Simulation summary

crystal, case, functional, remark, mean magnitude of the ¹⁷O quadrupolar coupling constant C_Q over 61 sites [MHz], "¹⁷O NMR quadrupolar coupling magnitude abs(C_Q), lowest of 61 sites [MHz]", "unsigned ¹⁷O QCC (C_Q), max. over 61 sites [MHz]", spread (1 s.d.) in the absolute value of the nuclear quadrupole coupling constant C_Q of ¹⁷O among 61 sites [MHz], mean absolute ¹⁷O NQCC (C_Q) for the 4 sites with a first coordination shell of 1 Ga and 1 Zn [MHz], mean absolute ¹⁷O NQCC (C_Q) for the 7 sites with a first coordination shell of 1 Ga and 2 Zn [MHz]
InGaZnO4 (amorphous), hydroxyl's O at interstitial H (charge +1), LAK on r2SCAN geometries, such values missed their lab check; a learned potential made the glass; some sites aren't minima in HSE06; some sites include a lasting rearrangement of the glass, 5.73, 3.58, 7.76, 0.87, 6.15, 5.74